DFT results

crystal & symmetry & case & method & result \\
\hline
AlAsO3 & R-3, rhombohedral & - & DFT (r2SCAN) & formation energy -2.29 eV/atom \\
Ta11MoSi24 & C2 & - & DFT (r2SCAN) & total magnetic moment per atom 0.00 Bohr magnetons per atom \\
Fe3Ni13 & Im-3m, cubic & - & DFT (r2SCAN) & total magnetic moment per atom 1.16 Bohr magnetons per atom \\
PdRb2Se2 & Immm, orthorhombic & - & DFT (r2SCAN) & V/N 29.6 A^3/atom \\
Al16Hf6Rh7 & Fm-3m, cubic & (331) surface plane & DFT (r2SCAN) & specific surface energy 2.03 J/m2 \\
ScAg2Cd & Fm-3m & - & DFT (r2SCAN) & formation energy -0.24 eV/atom \\
FeSn4 & P4/mmm & - & DFT (r2SCAN) & bulk modulus 60 GPa \\
Ta3Pd7Au2 & I4/mmm & (118) surface & DFT (r2SCAN) & workfunction 4.69 eV \\
ZrGe2O6 & C2/c & - & hybrid DFT (HSE06) & computed direct gap Eg^dir 6.00 eV \\
BiIn2Te3 & Immm, orthorhombic & (010) surface plane & DFT (r2SCAN) & r2SCAN-calculated energy of nondissociative adsorption of H2O -0.37 eV \\
Zr2AlC MAX phase & P63/mmc & dilute Li solute & DFT (r2SCAN) & Li dissolution enthalpy under solute-saturated conditions 0.81 eV; ΔV per Li atom 2.6 Å³ \\
PrMg2Ni8Pd & R-3m & (11-26) surface & DFT (r2SCAN) & specific surface energy 1.71 J/m2 \\